Simulation summary

Task: estimate the DFT (PBEsol) result for calcium manganite (CaMnO₃) (Pm-3m) (under 2.5 GPa).
Answer: volume per atom 10.1 A^3/atom

Q: What does r2SCAN meta-GGA give for TaNbP₂ (Imm2) (-0.5% [100] uniaxial strain)?
A: The volume per atom is 15.8 A^3/atom.